compound & symmetry & system & method & remark & surface energy [J/m²] \\
\hline
(100) UC₅O₆N₂H₂ surface & C2/c & - & r²SCAN+rVV10 & - & 0.12 \\
Zn8Ge3Si4CP16 & I-4 & (101) surface & DFT-r2SCAN & may be polar & 0.96 \\
MoSi2-type Zr2Pd & I4/mmm & (103) surface & DFT-r2SCAN & - & 1.61 \\
Cd2Si2Sb3P & C2 & (31-1) surface & DFT-r2SCAN & may be polar & 0.59 \\
titanium vanadium oxide (TiV₂O₄) & Fd-3m & (311) face & r²SCAN+U & may be polar & 1.61 \\
strontium calcium titanium oxide (Sr₃CaTi₄O₁₂) & P4/mmm & (100) face & DFT-r2SCAN & - & 1.22 \\
(20-21) MAX-phase Ti₂GeC surface & - & - & DFT-r2SCAN & - & 1.99 \\
(101) La₂GeS surface & I4₁/amd & - & DFT-r2SCAN & - & 0.87 \\
Zr2O & P312 & (11-22) surface & r²SCAN+rVV10 & - & 1.94 \\
niobium carbide (Nb₂C) & Fd-3m & (311) face & DFT-r2SCAN & - & 2.65 \\
(211) Zn₅Te₄Se surface & I-4 & - & r²SCAN+rVV10 & - & 0.61 \\
(331) D03 FeCo₃ surface & - & - & DFT-r2SCAN & - & 2.62 \\
magnesium beryllium tin arsenide (MgBeSn₂As₄) & I-42m & (102) face & r²SCAN+rVV10 & - & 0.84 \\
BaMg₂Au₃ intermetallic & P6/mmm & (11-20) face & DFT-r2SCAN & perhaps lowered by a distortion & 0.64 \\
La₃Zn₁₁ intermetallic & Immm & (001) face & r²SCAN+rVV10 & - & 1.22 \\
titanium gallium silicide (Ti₆GaSi) & P-6m2 & (30-31) face & DFT-r2SCAN & - & 2.10 \\
(10-17) LuBi(BO₃)₂ surface & R-3 & - & r²SCAN+rVV10 & perhaps lowered by a distortion & 0.83 \\
(-111) Ca₃₅PtN₁₂Te₁₈ surface & P1 & - & r²SCAN+rVV10 & may be polar & 0.89 \\
tantalum telluride (TaTe₅) & Cmcm & (041) face & vdW-DF-cx & - & 0.23 \\
(100) MgSbS₂Cl surface & C2/m & - & r²SCAN+rVV10 & - & 0.40 \\
WFeB & Pnma & (001) surface & DFT-r2SCAN & - & 3.25 \\
magnesium zinc tin arsenide (MgZn₇Sn₈As₁₆) & I-4 & (100) face & DFT-r2SCAN & - & 0.67 \\
(010) Ag₂ZnSnSeS₃ surface & Cm & - & DFT-r2SCAN & - & 0.43 \\
manganese gallium germanide (Mn₂Ga₂Ge) & C2/m & (310) face & DFT-r2SCAN & - & 0.98 \\